[r2SCAN+rVV10] BiCu4O3 (C2), no spin: heat of formation = -0.66 eV atom⁻¹
[r2SCAN+rVV10] trigonal Cu₄TiAs₂P₂ (P3m1, no. 156): heat of formation = -0.31 eV atom⁻¹
[r2SCAN] rhombohedral InNa₄O₂F₃ (R3̄m, no. 166): heat of formation = -2.54 eV atom⁻¹
[r2SCAN+rVV10] CaLaThB3N6 (P-1): heat of formation = -1.59 eV atom⁻¹
[r2SCAN] cubic Pt₇Pd (Fm3̄m, no. 225): heat of formation = -0.02 eV atom⁻¹
[r2SCAN+rVV10] monoclinic BiTa₇P (C2/m, no. 12): heat of formation = -0.28 eV atom⁻¹
[r2SCAN+rVV10] monoclinic PtBiS₃ (C2/m, no. 12): heat of formation = -0.34 eV atom⁻¹
[r2SCAN+rVV10] trigonal BiIn₅Se (P3, no. 143): heat of formation = -0.14 eV atom⁻¹
[r2SCAN+U+rVV10] orthorhombic Fe₂OAs₄F₂₅ (Pmc2₁, no. 26): heat of formation = -2.21 eV atom⁻¹
[r2SCAN] triclinic NiCuCaTe₃ (P1, no. 1): heat of formation = -0.70 eV atom⁻¹
[r2SCAN] monoclinic IrY₂O₅ (C2/m, no. 12): heat of formation = -2.74 eV atom⁻¹
[r2SCAN] Sr2Ga2Te5 (Cc): heat of formation = -1.11 eV atom⁻¹